{"compound": "Ta2CoNi5Al4", "space_group": "I4/mmm", "method": "TM", "calculated energy band gap [eV]": 0.00}
{"compound": "NaK₅P₂", "space_group": "P3m1, trigonal", "method": "SevenNet-0 (machine-learned potential)", "remark": "doubtful: the cell is unstable against strain in DFT", "shear modulus (VRH average) [GPa]": 4.19, "aggregate Young's modulus Y (VRH) [GPa]": 11.57, "ν (Hill average)": 0.380, "longitudinal sound velocity v_l (polycrystalline) [km/s]": 3.562, "shear sound speed (polycrystalline) [km/s]": 1.568, "Debye temperature Θ_D from the average sound velocity [K]": 162.4}
{"compound": "In₂TeS₄", "space_group": "I4/m, tetragonal", "method": "hybrid DFT (HSE06)", "calculated energy band gap [eV]": 2.40}
{"compound": "Ni₂W₃N", "space_group": "P4₁32, cubic", "system": "neutral tungsten monovacancy, 24-site supercell", "method": "DFT (r2SCAN)", "remark": "doubtful: the result may have an error that comes from the set-up or the analysis", "average outward relaxation of the first-neighbor shell around the defect [Å]": -0.068}